Simulation summary

Within ωB97M-V//ωB97X-D3(BJ), the gas-phase fragmentation of InH2Cl⁺ to H⁺ and neutral InHCl (remark: not checked against measurements) is found to have an energy change on dissociation at 0 K of 6.18 eV.
Ir(SiH3)⁻(g) → Ir⁻(g) + SiH3(g) was studied in ωB97M-V//ωB97X-D3(BJ) (remark: not checked against measurements), where its energy change on dissociation at 0 K equals 3.41 eV.
the gas-phase dissociation Ni(OMe)⁻ → Ni⁻ + OCH3 was studied in ωB97M-V//ωB97X-D3(BJ) (remark: not checked against measurements; a ground state's spin is unsure; an electronic state is unsure), where its energy change on dissociation at 0 K equals 2.86 eV.
Within ωB97M-V//ωB97X-D3(BJ), the gas-phase dissociation Ti(NMe2)(OH)2⁻ → Ti(NMe2)(OH) + OH⁻ (remark: not checked against measurements; a ground state's spin is unsure) is found to have an energy change on dissociation at 0 K of 3.62 eV.
removal of one neutral hydrogen atom from gaseous AsH2(SiH3)⁻ to leave AsH(SiH3)⁻ was studied in ωB97M-V//ωB97X-D3(BJ) (remark: not checked against measurements; the ion is at best metastable), where its energy change on dissociation at 0 K equals 0.91 eV.
Within ωB97M-V//ωB97X-D3(BJ), the gas-phase dissociation AlMe(vinyl)⁺ → AlMe⁺ + C2H3 (remark: not checked against measurements) is found to have an energy change on dissociation at 0 K of 3.80 eV.
Within ωB97M-V//ωB97X-D3(BJ), the gas-phase dissociation Cu(acac)⁻ → Cu⁻ + acac (acac: acetylacetonato) (remark: not checked against measurements) is found to have an energy change on dissociation at 0 K of 2.62 eV.
the gas-phase dissociation SiMe2(OEt)⁺ → SiMe(OEt) + CH3⁺ was studied in ωB97M-V//ωB97X-D3(BJ) (remark: not checked against measurements), where its energy change on dissociation at 0 K equals 6.06 eV.
Within ωB97M-V//ωB97X-D3(BJ), the gas-phase fragmentation of precursor ion Ir(SiH3)(CO)2⁺ to product ion Ir(CO)2⁺ and neutral SiH3 (remark: not checked against measurements; a ground state's spin is unsure) is found to have an energy change on dissociation at 0 K of 3.39 eV.
Within ωB97M-V//ωB97X-D3(BJ), the gas-phase dissociation ZrCp(OH)2⁺ → ZrCp(OH)⁺ + OH (remark: not checked against measurements) is found to have an energy change on dissociation at 0 K of 5.23 eV.
gas-phase CF3 elimination from C2F5COF⁻ yielding CF2CFO⁻ (parent molecule: pentafluoropropionyl fluoride) was studied in ωB97M-V//ωB97X-D3(BJ) (remark: not checked against measurements), where its energy change on dissociation at 0 K equals 2.24 eV.
the gas-phase dissociation NsBu2⁺ (rearranged) → CH3CHNCH(CH3)CH2CH3⁺ + C2H5 (parent molecule: di-sec-butylaminyl radical) was studied in ωB97M-V//ωB97X-D3(BJ) (remark: not checked against measurements), where its energy change on dissociation at 0 K equals 4.67 eV.
Within ωB97M-V//ωB97X-D3(BJ), the gas-phase dissociation SnMe3(NEt2)⁻ → SnMe2(NEt2)⁻ + CH3 (remark: not checked against measurements; the ion is at best metastable) is found to have an energy change on dissociation at 0 K of 0.63 eV.
Within ωB97M-V//ωB97X-D3(BJ), removal of one neutral iodine atom from gaseous CCl2I2⁻ to leave CCl2I⁻ (remark: not checked against measurements) is found to have an energy change on dissociation at 0 K of 1.20 eV.
the reaction Mo(C2H4)(CO)3⁺(g) → Mo(CO)3(g) + C2H4⁺(g) was studied in ωB97M-V//ωB97X-D3(BJ) (remark: not checked against measurements; far from the other functionals), where its energy change on dissociation at 0 K equals 4.23 eV.
loss of Cl⁻ from gaseous SnF2Cl2⁻ to give SnF2Cl was studied in ωB97M-V//ωB97X-D3(BJ) (remark: not checked against measurements), where its energy change on dissociation at 0 K equals 2.52 eV.
the gas-phase dissociation AlCl(SMe)⁻ → Al(SMe)⁻ + Cl was studied in ωB97M-V//ωB97X-D3(BJ) (remark: not checked against measurements), where its energy change on dissociation at 0 K equals 5.17 eV.
the gas-phase fragmentation of WO2F⁺ to F⁺ and neutral WO2 was studied in ωB97M-V//ωB97X-D3(BJ) (remark: not checked against measurements; spin-contaminated), where its energy change on dissociation at 0 K equals 13.81 eV.
gas-phase elimination of atomic chlorine from IrClBr3⁺ yielding IrBr3⁺ was studied in ωB97M-V//ωB97X-D3(BJ) (remark: not checked against measurements; a ground state's spin is unsure), where its energy change on dissociation at 0 K equals 2.47 eV.
the gas-phase fragmentation of RhOBr2⁺ to Br⁺ and neutral RhOBr was studied in ωB97M-V//ωB97X-D3(BJ) (remark: not checked against measurements), where its energy change on dissociation at 0 K equals 3.69 eV.
the gas-phase fragmentation of precursor ion SiCl2(NCO)⁺ to product ion SiCl2⁺ and neutral NCO was studied in ωB97M-V//ωB97X-D3(BJ) (remark: not checked against measurements), where its energy change on dissociation at 0 K equals 5.09 eV.
Within ωB97M-V//ωB97X-D3(BJ), gas-phase elimination of atomic chlorine from GeCl2(NH3)⁺ yielding GeCl(NH3)⁺ (remark: not checked against measurements) is found to have an energy change on dissociation at 0 K of 1.73 eV.
the gas-phase dissociation NEtMe2⁺ → NMe2⁺ + C2H5 (parent molecule: ethyldimethylamine) was studied in ωB97M-V//ωB97X-D3(BJ) (remark: not checked against measurements; a ground state's spin is unsure; the ion is taken intact, though it has a lower isomer), where its energy change on dissociation at 0 K equals 4.47 eV.
the gas-phase dissociation C6H5I⁺ → Ph⁺ + I (parent molecule: iodobenzene) was studied in ωB97M-V//ωB97X-D3(BJ) (remark: not checked against measurements), where its energy change on dissociation at 0 K equals 2.26 eV.
Within ωB97M-V//ωB97X-D3(BJ), the gas-phase dissociation SiCl2(NHMe2)⁺ → SiCl2 + HNMe2⁺ (remark: not checked against measurements) is found to have an energy change on dissociation at 0 K of 1.79 eV.
the reaction W(CO)(N2)⁺(g) → W(CO)(g) + N2⁺(g) was studied in ωB97M-V//ωB97X-D3(BJ) (remark: not checked against measurements; unsure, as CCSD(T) disagrees; a ground state's spin is unsure), where its energy change on dissociation at 0 K equals 10.33 eV.
Within ωB97M-V//ωB97X-D3(BJ), the gas-phase dissociation Ru(Me-amd)2(CO)⁻ (rearranged) → Ru(Me-amd)(CO) + Me-amd⁻ (Me-amd: N,N'-dimethylacetamidinato) (remark: not checked against measurements) is found to have an energy change on dissociation at 0 K of 2.69 eV.
gas-phase OH elimination from ZrO(OH)⁻ yielding ZrO⁻ was studied in ωB97M-V//ωB97X-D3(BJ) (remark: not checked against measurements), where its energy change on dissociation at 0 K equals 5.20 eV.
Within ωB97M-V//ωB97X-D3(BJ), removal of one neutral hydrogen atom from gaseous AlH(PH3)⁻ to leave Al(PH3)⁻ (remark: not checked against measurements) is found to have an energy change on dissociation at 0 K of 2.89 eV.
the gas-phase fragmentation of IrCl(PF3)⁺ to Cl⁺ and neutral Ir(PF3) was studied in ωB97M-V//ωB97X-D3(BJ) (remark: not checked against measurements), where its energy change on dissociation at 0 K equals 7.59 eV.
Within ωB97M-V//ωB97X-D3(BJ), removal of one neutral fluorine atom from gaseous WF(OH)⁻ to leave W(OH)⁻ (remark: not checked against measurements) is found to have an energy change on dissociation at 0 K of 6.27 eV.
Within ωB97M-V//ωB97X-D3(BJ), the gas-phase dissociation ClNO⁺ (in loosely held pieces) → NCl + O⁺ (remark: not checked against measurements) is found to have an energy change on dissociation at 0 K of 8.53 eV.